Q: What does HSE06 give for SrLa₂IrO₆ (space group P2₁/c, #14)?
A: The calculated band gap is 1.62 eV.

Q: What does HSE06 give for Ra₄LaIr₃O₁₂ (space group C2/m, #12)?
A: The calculated band gap is 1.29 eV.

Q: What does r²SCAN+U give for Fe5O3F7 (space group C2)?
A: The calculated band gap is 0.87 eV.

Task: estimate the HSE06 result for KCaAlTe₃ (space group Cmcm, #63).
Answer: calculated band gap 1.98 eV

Q: What does HSE06 give for Cs₃Re₂SF₁₀ (space group I4/mmm, #139)?
A: The calculated band gap is 1.41 eV.

Q: What does HSE06 give for LaRhSi (space group Pnma, #62)?
A: The calculated band gap is 0.00 eV.
Experiment gives LaRhSi (cubic, P213) a band gap of 0 eV (a metal, no gap).

Q: What does r²SCAN give for Co₃Zn₅ (space group Cmmm, #65)?
A: The calculated band gap is 0.00 eV.

Task: estimate the HSE06 result for RbPtTeO₆ (space group P312, #149).
Answer: calculated band gap 1.14 eV

Q: What does HSE06 give for BaGaON (space group Pca2₁, #29)?
A: The calculated band gap is 3.04 eV.

Q: What does HSE06 give for Ba₆Y₃Cu₉O₂₀ (space group Pmmm, #47)?
A: The calculated band gap is 0.00 eV.

Task: estimate the HSE06 result for LaAgSe₂ (space group P2₁/c, #14).
Answer: calculated band gap 1.75 eV

Task: estimate the HSE06 result for Sr₂Bi₃V₃O₁₄ (space group P-1, #2).
Answer: calculated band gap 4.18 eV

Q: What does r²SCAN give for ordered AgGa₀.₅Al₀.₅ (space group R3m, #160)?
A: The calculated band gap is 0.00 eV.

Task: estimate the HSE06 result for RbLiSO₄ (space group P2₁/c, #14).
Answer: calculated band gap 7.21 eV

Q: What does r²SCAN give for MgTeO₄ (space group Pnc2, #30)?
A: The calculated band gap is 2.20 eV.

Q: What does HSE06 give for Rb₄H₂S (space group I4₁/amd, #141)?
A: The calculated band gap is 3.98 eV.